Simulation summary

amorphous HfO2 surface with an OH density of 6.7 nm⁻², reaction O-H* + Si3H8 → O-SiH2(SiH3)* + SiH4, 1.19 nm² cell, gas at 10 Pa | transition-state theory on rev-vdW-DF2//r2SCAN+rVV10 (remark: this method missed its lab check on sticking probabilities; one patch of a glass that a learned potential made; with estimated vibrations) | log10(k/s⁻¹) from the adsorbed state at 250 °C: 0.3